First-principles data

Calculations on a chalcopyrite CuGaTe2(110) slab with r2SCAN+rVV10 yield a surface energy of 0.50 J/m². Calculations on a Ta2Cu(001) slab (space group I4/mmm, #139) with r2SCAN yield a surface energy of 2.41 J/m². Calculations on a NiAs-type PtSn(20-21) slab (space group P63/mmc, #194) with r2SCAN yield a surface energy of 1.18 J/m². With r2SCAN, we obtain for a Lu2Mo4O15(011) slab (space group P21/c, #14) a surface energy of 0.54 J/m². Calculations on a Mg4ZnSe5(20-1) slab (space group P21, #4) with r2SCAN yield a surface energy of 0.47 J/m². Calculations on a LiRu2O6(213) slab (space group P42/mnm, #136) with r2SCAN yield a surface energy of 0.77 J/m². With r2SCAN+U+rVV10, we obtain for the (001) surface plane of ziesite (Cu2V2O7) a surface energy of 0.81 J/m². With r2SCAN, we obtain for a NiIrGe2(011) slab (space group P21/m, #11) (ISPIN = 1) a surface energy of 1.44 J/m². With r2SCAN, we obtain for the (321) surface of SrMg8Zn4 (space group I4/mmm) a surface energy of 0.85 J/m². Calculations on a MgPd6Sn(100) slab (space group P4/mmm, #123) with r2SCAN yield a surface energy of 1.44 J/m². With r2SCAN+U, we obtain for a Sr2Cu(BO3)2(10-2) slab (space group P21/c, #14) (remark: perhaps lowered by a distortion) a surface energy of 0.79 J/m². Calculations on the (100) surface of ThIrSi3 (space group I4mm) with r2SCAN yield a surface energy of 1.38 J/m². With r2SCAN+rVV10, we obtain for a CsMgCl3(11-20) slab (space group P63/mmc, #194) a surface energy of 0.28 J/m². With r2SCAN, we obtain for a Li2Ag4In3(203) slab (space group C2/m, #12) a surface energy of 0.69 J/m². Calculations on a MgHg3Te4(110) slab (space group P-43m, #215) with r2SCAN+rVV10 yield a surface energy of 0.31 J/m². Calculations on the (114) surface of Mn3Co4Ge (space group I4/mmm) with RPBE yield a surface energy of 1.97 J/m². Calculations on a LaPd2Ga(001) slab (space group Pnma, #62) with PBEsol yield a surface energy of 1.22 J/m². Calculations on a PbMg15Te8S8(10-1) slab (space group C2, #5) with r2SCAN yield a surface energy of 0.63 J/m². With r2SCAN, we obtain for a NbIrSi(012) slab (space group Pnma, #62) a surface energy of 2.63 J/m². Calculations on a Ni5Si(100) slab (space group P4/mmm, #123) with r2SCAN yield a surface energy of 2.47 J/m². With r2SCAN, we obtain for a LiInAl4S8(100) slab (space group F-43m, #216) a surface energy of 0.38 J/m². Calculations on a Gd3Y13O24(1-31) slab (space group P1, #1) with r2SCAN yield a surface energy of 1.07 J/m². With r2SCAN, we obtain for a TiTaMo(20-1) slab (space group C2/m, #12) a surface energy of 2.45 J/m². Calculations on the (110) surface of Cd3(BO3)2 (space group P-1) with r2SCAN yield a surface energy of 0.80 J/m².